We ran GGA-PBEsol on a Zn_Pt center in L12 Pt3Ni (with 4.17% zinc) (remark: doubtful) and found that its total magnetic moment per cell is 8.821 Bohr magnetons.
When a Ga_Ti center in TiSi2O6 (C2) (sublattice concentration 1/4) is calculated with r2SCAN+D3(BJ)-ATM, the total magnetic moment per cell is 1 Bohr magnetons and the largest local spin magnetic moment μ_spin is 0.135 Bohr magnetons.
We ran GGA-PBEsol on an Al_Fe center in FeMgCaH6 (F-43m) (sublattice concentration 1/4) (remark: doubtful) and found that its total magnetic moment per cell is 0.407 Bohr magnetons and its largest local spin magnetic moment μ_spin is 0.095 Bohr magnetons.
When a Ga_Si center (site 1 of 2) in ordered Ge0.25Si0.75O2 (C2) (sublattice concentration 1/12) is calculated with r2SCAN+D3(BJ), the total magnetic moment per cell is 1 Bohr magnetons and the largest local spin magnetic moment μ_spin is 0.164 Bohr magnetons.